Computed values

HSE06 on r²SCAN geometries gives an In atom (bonded to 5 O; 2.92 Å from the defect) at interstitial H (charge +1; as a hydroxyl; nearest metals Zn at 2.4 Å, Ga at 2.5 Å, In at 2.8 Å, In at 2.9 Å and Zn at 2.9 Å) in amorphous InGaZnO4 (remark: such values missed their lab check, which had only other elements; a learned potential made the glass; includes a lasting rearrangement of the glass) a C_Q (e²qQ/h) of ¹¹⁵In of 316 MHz.